Calculated properties

* bond-breaking step RuOF4* → RuF4* + oxygen adatom on ruthenium (0001) with a preadsorbed C2H5 density of 4.9 nm⁻², 1.02 nm² of surface per periodic cell: optB88-vdW//rev-vdW-DF2 (remark: the same calculation in rev-vdW-DF2 missed its lab check on clean surfaces' barriers; the layer has a lower arrangement that the search missed; the saddle has no imaginary mode on a rigid slab; the search may have missed a lower arrangement of the layer; any barrier to entering the layer is left out) transition-state energy referenced to the vapor-phase reactant -4.73 eV
* the reaction CH3CH2I* → CH3CHI* + H* on Rh(111) precovered with 1.9 (MeCp) per nm², 1.57 nm² cell: optB88-vdW//rev-vdW-DF2 (remark: the same calculation in rev-vdW-DF2 missed its lab check on clean surfaces' barriers; any barrier to entering the layer is left out; only an estimate, as no saddle converged; further bonds break past the saddle; the top lies below the separated reactants or products) transition-state energy referenced to the vapor-phase reactant -0.73 eV
* reaction CH3CH(CH3)OH* → CH3CH(CH3)O* + H* on Ir(111) precovered with 1.9 hfac per nm², 1.61 nm² cell, hfac: hexafluoroacetylacetonate: rev-vdW-DF2 (remark: this method missed its lab check on clean surfaces' barriers; any barrier to entering the layer is left out) transition-state energy referenced to the vapor-phase reactant -0.13 eV
* the reaction HCOOH* → HCOO* + H* on Mo(110) precovered with 3.6 PF3 per nm², 1.12 nm² cell: optB88-vdW//rev-vdW-DF2 (remark: the same calculation in rev-vdW-DF2 missed its lab check on clean surfaces' barriers; any barrier to entering the layer is left out) transition-state energy referenced to the vapor-phase reactant -1.10 eV
* dissociation Si3H8* → SiH3SiHSiH3* + H* on the mixed Ni/Si-terminated NiSi(111) surface precovered with 1.9 dmap per nm², 1.54 nm² cell, dmap: 1-dimethylamino-2-propoxide: r2SCAN+rVV10//rev-vdW-DF2 (remark: the same calculation in rev-vdW-DF2 missed its lab check on clean surfaces' barriers; the layer has a lower arrangement that the search missed; any barrier to entering the layer is left out) transition-state energy referenced to the vapor-phase reactant -0.31 eV
* the reaction Ni(dmap)2* → Ni(CH3N(CH3)CH2C(CH3)O)(dmap)* + H* on Al/Ni-terminated NiAl(110) precovered with 1.8 CH3CH(CH2)CH3 per nm², 1.64 nm² cell, dmap: 1-dimethylamino-2-propoxide: r2SCAN+rVV10//rev-vdW-DF2 (remark: the same calculation in rev-vdW-DF2 missed its lab check on clean surfaces' barriers; the barrier may be far too high, as the path may not begin at the reactant's lowest pose; any barrier to entering the layer is left out) transition-state energy referenced to the vapor-phase reactant -0.96 eV
* the reaction Al(CH3)2Cl* → Al(CH3)2* + Cl* on Al-terminated RuAl(100) precovered with 2.5 Me-amd per nm², 1.61 nm² cell, Me-amd: N,N'-dimethylacetamidinate: RPBE//rev-vdW-DF2 (remark: the saddle has no imaginary mode on a rigid slab; the layer rearranges into a higher form than its reference, and a lower one may exist; any barrier to entering the layer is left out) transition-state energy referenced to the vapor-phase reactant 1.01 eV
* surface reaction SiH3N(CH3)2(ad) → SiH2N(CH3)2(ad) + H(ad) on the Si termination of C54-TiSi2(111) in the presence of 13.2 preadsorbed F atoms per nm², 1.36 nm² of surface per periodic cell: optB88-vdW//rev-vdW-DF2 (remark: the same calculation in rev-vdW-DF2 missed its lab check on clean surfaces' barriers; the layer has a lower arrangement that the search missed; the barrier may be too high, as the path starts above the reactants' lowest state; the surface itself rearranges; counts from the reactant's rearranged layer; the top may be too high, as its layer is in a higher form than the reactant's; the search may have missed a lower arrangement of the layer; may include a further rebuilding of the surface; the layer is metastable; any barrier to entering the layer is left out) transition-state energy referenced to the vapor-phase reactant -0.42 eV
* the reaction Co(CH2CHCH2)(CO)3* → Co(CH2CHCH2)(CO)2* + CO* on Si-terminated CoSi2(111) precovered with 2.7 N(CH3)2 per nm², 1.49 nm² cell: optB88-vdW//rev-vdW-DF2 (remark: the same calculation in rev-vdW-DF2 missed its lab check on clean surfaces' barriers; the path may rise further; any barrier to entering the layer is left out; only an estimate, as no saddle converged) transition-state energy referenced to the vapor-phase reactant -0.55 eV